Calculated properties

CoIrMn2Pt4 [P4/mmm, tetragonal], 1:1 superlattice / PET-OMat-S (machine-learned potential) / polycrystalline shear modulus in the Voigt-Reuss-Hill approximation: 111.4 GPa / isotropic Young's modulus in the Voigt–Reuss–Hill (VRH) scheme: 252.7 GPa / elastic modulus C11: 213.5 GPa / elastic modulus C12: 65.03 GPa / elastic modulus C13: 66.86 GPa / elastic modulus C33: 213.1 GPa
CFe3 [P6_322, hexagonal] / r²SCAN / electronic density of states near the Fermi level (within about 0.4 eV): 0.643 states/eV per atom / spin polarization near the Fermi level: -51.56 % / largest local magnetic moment (spin contribution): 2.440 μ_B
MnMo2TiV4 [Pmmm, orthorhombic], 1:1 superlattice / r²SCAN / crystal density: 7.473 g/cm³ / mean NN distance: 2.538 angstrom / unit-cell parameter a: 3.012 angstrom / lattice parameter b: 4.373 angstrom / lattice constant c: 8.411 angstrom / Ti–neighbour distance averaged over the 14 closest atoms: 2.842 angstrom
L12 Ni3Sn / PBEsol+DMFT / largest long-lived d-shell local moment in the paramagnetic state: 0.095 μ_B / largest instantaneous d-shell moment m_inst: 0.986 μ_B / m*/m_band: 1.624
CrFeIr6 [P4/mmm], 1 + 1 superlattice / r2SCAN+SOC / electronic density of states near the Fermi level (within about 0.4 eV): 0.774 states/eV per atom / largest local magnetic moment (spin contribution): 3.168 μ_B / maximum on-site orbital magnetic moment (absolute value): 0.078 μ_B
LaMnRh2Y [Pmmm, orthorhombic], 1:1 superlattice / MS2 / net spin moment: 0.84 Bohr magnetons per atom
GaSn2Y2 [Immm, orthorhombic] / HSE06 / electronic density of states near the Fermi level (within about 0.4 eV): 0.416 states/eV per atom
AlHfTi6 [P-3m1, trigonal], 2:2 superlattice / PET-OMAD-S (machine-learned potential) / ΔEf: -0.11 eV per atom
ZrTiSeTe3 [Pm] / PBEsol+DMFT / largest long-lived d-shell local moment in the paramagnetic state: 0.117 μ_B / largest instantaneous d-shell moment m_inst: 1.509 μ_B / m*/m_band: 1.096
AlGaIn2Se6 [R3m, rhombohedral], 1:1 superlattice / rev-vdW-DF2 / ΔEf: -0.58 eV per atom
CaIrPtSiGe [Pmm2], 1 + 1 superlattice / SevenNet-0 (machine-learned potential) / Debye temperature derived from elastic moduli: 195.0 K
MnCoPt2 [P4/mmm] / r²SCAN (remark: not the ground state) / net spin moment: 1.69 Bohr magnetons per atom
FeN4Ru [P2/m, monoclinic], 1:1 superlattice / HSE06 / volume per atom: 8.2 A^3/atom
Co2Nb3Ni2Ta [I4mm, tetragonal], 1:1 superlattice / LDA (remark: doubtful: it includes the strain energy of another functional's geometry) / ΔEf: -0.13 eV per atom
Ag4Ge3Sr2Zn [P-4m2, tetragonal] / r²SCAN / electronic density of states near the Fermi level (within about 0.4 eV): 0.417 states/eV per atom
VPdIr2Pt2 [Cm], 2 + 2 superlattice / LDA / electronic density of states near the Fermi level (within about 0.4 eV): 1.107 states/eV per atom